1. Fe3CuSb4Te4 in Pm, no. 6: PBEsol (remark: not the ground state) volumetric mass density 6.213 g/cm³, avg. NN distance r_NN 2.468 Å, lattice parameter a 5.956 Å, cell parameter along the b axis 4.251 Å, c-axis length 12.97 Å, lattice angle β of the conventional cell 91.30 degrees
2. Be4Sn4P4BiSb3 in P1, no. 1: HSE06 volumetric mass density 5.304 g/cm³, avg. NN distance r_NN 2.347 Å, lattice parameter a 7.014 Å, cell parameter along the b axis 7.021 Å, c-axis length 8.139 Å, average distance from Bi to its 2 nearest neighbors 2.528 Å
3. Mn2CoPd8 in C2/m, no. 12: PBEsol volumetric mass density 10.95 g/cm³, avg. NN distance r_NN 2.648 Å, lattice parameter a 13.85 Å, cell parameter along the b axis 3.833 Å, c-axis length 6.019 Å, lattice angle β of the conventional cell 104.5 degrees
4. Al3InO6 in C2/m: HSE06 volumetric mass density 4.956 g/cm³, avg. NN distance r_NN 1.867 Å, lattice parameter a 21.66 Å, cell parameter along the b axis 2.994 Å, c-axis length 6.134 Å, lattice angle β of the conventional cell 100.6 degrees
5. Nb2VW9 in Immm: r²SCAN volumetric mass density 16.40 g/cm³, avg. NN distance r_NN 2.724 Å, lattice parameter a 4.488 Å, cell parameter along the b axis 6.347 Å, c-axis length 13.45 Å, average distance from V to its 8 nearest neighbors 2.724 Å
6. Pt4I3Br9 in P1, no. 1: r²SCAN volumetric mass density 6.540 g/cm³, avg. NN distance r_NN 2.498 Å, lattice parameter a 6.636 Å, cell parameter along the b axis 6.637 Å, c-axis length 12.75 Å, average distance from I to its 2 nearest neighbors 2.624 Å
7. Zr4Rh4In3Ga in Imm2, no. 44: r²SCAN volumetric mass density 8.991 g/cm³, avg. NN distance r_NN 2.707 Å, lattice parameter a 4.522 Å, cell parameter along the b axis 12.22 Å, c-axis length 7.956 Å, average distance from Ga to its 3 nearest neighbors 2.549 Å
8. Zr4Pt4SiGe3 in Pm, no. 6: r²SCAN volumetric mass density 11.36 g/cm³, avg. NN distance r_NN 2.599 Å, lattice parameter a 6.684 Å, cell parameter along the b axis 3.966 Å, c-axis length 7.670 Å, lattice angle β of the conventional cell 90.31 degrees
9. Al4ZrTi2O12 in R-3: HSE06 volumetric mass density 4.384 g/cm³, avg. NN distance r_NN 1.869 Å, lattice parameter a 4.869 Å, c-axis length 26.95 Å, average distance from Ti to its 6 nearest neighbors 1.967 Å, average distance from Zr to its 6 nearest neighbors 2.107 Å
10. Tl2SnF2Br4 in C2/m, no. 12: r2SCAN+rVV10 volumetric mass density 6.021 g/cm³, avg. NN distance r_NN 2.484 Å, lattice parameter a 9.119 Å, cell parameter along the b axis 10.33 Å, c-axis length 6.826 Å, lattice angle β of the conventional cell 130.6 degrees
11. SrPdInGa3 in Cmcm: r²SCAN volumetric mass density 6.850 g/cm³, avg. NN distance r_NN 2.756 Å, lattice parameter a 4.363 Å, cell parameter along the b axis 16.69 Å, c-axis length 6.898 Å, mean nearest-neighbour (NN) separation for indium 2.646 Å
12. Sn2Ge8Se5STe4 in Amm2, no. 38: r²SCAN volumetric mass density 5.690 g/cm³, avg. NN distance r_NN 2.663 Å, lattice parameter a 5.846 Å, cell parameter along the b axis 5.846 Å, c-axis length 29.98 Å, mean nearest-neighbour (NN) separation for selenium 2.556 Å
13. Fr3KBr3Cl in Amm2, no. 38: HSE06 volumetric mass density 4.304 g/cm³, avg. NN distance r_NN 3.508 Å, lattice parameter a 5.126 Å, cell parameter along the b axis 14.39 Å, c-axis length 10.29 Å, average distance from Br to its 6 nearest neighbors 3.639 Å
14. Ru4SiGe in Pmn21, no. 31: r²SCAN volumetric mass density 10.42 g/cm³, avg. NN distance r_NN 2.471 Å, lattice parameter a 4.054 Å, cell parameter along the b axis 5.321 Å, c-axis length 7.459 Å, average distance from Si to its 10 nearest neighbors 2.603 Å
15. Sn7C in P-43m, no. 215: r²SCAN volumetric mass density 5.884 g/cm³, avg. NN distance r_NN 2.506 Å, lattice parameter a 6.196 Å, average distance from Sn to its 4 nearest neighbors 2.754 Å, average distance from C to its 4 nearest neighbors 2.313 Å
16. FeCo4Pd5PtCu in Pm, no. 6: r²SCAN volumetric mass density 11.18 g/cm³, avg. NN distance r_NN 2.632 Å, c-axis length 10.90 Å, lattice angle β of the conventional cell 90.00 degrees, average distance from Pt to its 12 nearest neighbors 2.670 Å, average distance from Pd to its 12 nearest neighbors 2.668 Å
17. YLu5Ru4Ni2 in I4/mmm: r²SCAN volumetric mass density 11.29 g/cm³, avg. NN distance r_NN 2.845 Å, lattice parameter a 4.720 Å, c-axis length 19.62 Å, average distance from Y to its 8 nearest neighbors 2.925 Å, average distance from Lu to its 8 nearest neighbors 2.861 Å
18. CsRu2AsP in Cmcm, no. 63: r²SCAN volumetric mass density 6.143 g/cm³, avg. NN distance r_NN 2.589 Å, lattice parameter a 5.775 Å, cell parameter along the b axis 14.26 Å, c-axis length 5.790 Å, average distance from As to its 4 nearest neighbors 2.423 Å
19. Hf4Ta4Mn7Ru in P-43m, no. 215: r²SCAN volumetric mass density 13.34 g/cm³, avg. NN distance r_NN 2.676 Å, lattice parameter a 6.210 Å, average distance from Mn to its 8 nearest neighbors 2.685 Å, average distance from Ru to its 8 nearest neighbors 2.713 Å
20. Zn2MgCdS3Se in Pm, no. 6: PBEsol volumetric mass density 4.151 g/cm³, avg. NN distance r_NN 2.387 Å, lattice parameter a 5.667 Å, cell parameter along the b axis 3.966 Å, c-axis length 7.878 Å, lattice angle β of the conventional cell 90.10 degrees
21. NbSn2PtTe2Se6 in P-1, no. 2: r2SCAN+D3(BJ) volumetric mass density 6.586 g/cm³, avg. NN distance r_NN 2.611 Å, lattice parameter a 6.197 Å, cell parameter along the b axis 6.715 Å, c-axis length 7.605 Å, average distance from Te to its 3 nearest neighbors 2.813 Å
22. Cu21Si2Ge in Immm, no. 71: r²SCAN volumetric mass density 8.708 g/cm³, avg. NN distance r_NN 2.520 Å, lattice parameter a 5.081 Å, cell parameter along the b axis 7.205 Å, c-axis length 15.24 Å, average distance from Si to its 12 nearest neighbors 2.529 Å
23. Hf2Zr2Se4Te3S in Cm: r2SCAN+D3(BJ) volumetric mass density 6.463 g/cm³, avg. NN distance r_NN 2.693 Å, lattice parameter a 26.63 Å, cell parameter along the b axis 3.824 Å, c-axis length 6.609 Å, lattice angle β of the conventional cell 104.1 degrees
24. SrCaCo4GaB3 in C2, no. 5: r²SCAN volumetric mass density 5.628 g/cm³, avg. NN distance r_NN 2.178 Å, lattice parameter a 5.731 Å, cell parameter along the b axis 9.024 Å, c-axis length 5.929 Å, lattice angle β of the conventional cell 116.4 degrees
25. NaLiMnBr4 in I-4, no. 82: r²SCAN volumetric mass density 2.969 g/cm³, avg. NN distance r_NN 2.559 Å, average distance from Br to its 3 nearest neighbors 2.631 Å
26. MnRh6Cd5 in Cmmm, no. 65: r²SCAN volumetric mass density 10.63 g/cm³, avg. NN distance r_NN 2.704 Å, lattice parameter a 4.489 Å, cell parameter along the b axis 13.48 Å, c-axis length 6.372 Å, average distance from Cd to its 8 nearest neighbors 2.769 Å
27. TlIn3Cu2Cl4Br4 in Amm2: PBEsol volumetric mass density 5.397 g/cm³, avg. NN distance r_NN 2.645 Å, lattice parameter a 6.626 Å, cell parameter along the b axis 6.623 Å, c-axis length 15.95 Å, average distance from Tl to its 9 nearest neighbors 3.276 Å
28. ScInMnMoO6 in R3, no. 146: r²SCAN volumetric mass density 5.696 g/cm³, avg. NN distance r_NN 2.065 Å, lattice parameter a 5.375 Å, c-axis length 14.22 Å, average distance from Sc to its 6 nearest neighbors 2.141 Å, average distance from In to its 6 nearest neighbors 2.195 Å
29. Pd4AgHg2 in Immm, no. 71: r²SCAN volumetric mass density 13.29 g/cm³, avg. NN distance r_NN 2.821 Å, lattice parameter a 3.040 Å, cell parameter along the b axis 3.789 Å, c-axis length 20.27 Å, average distance from Ag to its 12 nearest neighbors 2.878 Å
30. Ba2PbPdO4 in I4/mmm: r²SCAN volumetric mass density 7.725 g/cm³, avg. NN distance r_NN 2.289 Å, lattice parameter a 6.242 Å, c-axis length 7.197 Å, average distance from Ba to its 4 nearest neighbors 2.852 Å, average distance from Pb to its 4 nearest neighbors 2.365 Å
31. As4Sb4TeSe5 in P2/m, no. 10: rVV10 volumetric mass density 5.688 g/cm³, avg. NN distance r_NN 2.821 Å, lattice parameter a 7.036 Å, cell parameter along the b axis 4.080 Å, c-axis length 13.53 Å, lattice angle β of the conventional cell 100.3 degrees
32. V12Cr2FeRu in I4/mmm, no. 139: r²SCAN volumetric mass density 7.144 g/cm³, avg. NN distance r_NN 2.526 Å, lattice parameter a 5.870 Å, c-axis length 11.77 Å, average distance from Ru to its 8 nearest neighbors 2.568 Å, average distance from Fe to its 8 nearest neighbors 2.529 Å